| Crystal | Symmetry | Case | Functional | Remark | Result |
|---|---|---|---|---|---|
| Al₃Ni₅ | Cmmm | V(Ni)–Nᵢ, V_Ni on Wyckoff 4e, a < b | DFT-PBEsol | not checked against measurements | formation energy relative to the most stable N site in the extreme Ni-rich limit, where a native defect has zero formation energy 0.54 eV; formation energy relative to the most stable N site in the extreme Al-rich limit, where a native defect has zero formation energy 0.20 eV; ΔEf relative to the most stable N site (midpoint chemical potentials) 0.37 eV |
| Al₃Cu₂ | P3̄m1 | off-center N on Cu's site | DFT (r2SCAN) | not checked against measurements; a lower pair with a displaced host atom isn't counted | formation energy relative to the most stable N site in the extreme Cu-rich limit, where a native defect has zero formation energy 0.08 eV |